Simulation summary

Within TASK, near-interface C_O with added H in a-SiO2/a-InGaZnO4 (model 2) (1.9 Å into the amorphous InGaZnO4 from interface 1) (remark: one site in one model; a metastable level in HSE06; the glass itself may hold the carrier; the same calculation in HSE06 missed its lab check) is found to have a (+2/+1) charge transition level above the VBM of amorphous InGaZnO4 of 0.71 eV.
Within r2SCAN meta-GGA, Zn on Al's site near the interface of amorphous Al2O3 on amorphous InGaZnO4 (0.0 Å into the amorphous InGaZnO4 from interface 1, at a site bonded to 5 O) (remark: one site in one model; the glass itself may hold the carrier; involves a charge at which the stack's own anions bond to each other; the same calculation in HSE06 missed its lab check) is found to have a (+1/-1) charge transition level above the VBM of amorphous InGaZnO4 of 0.57 eV.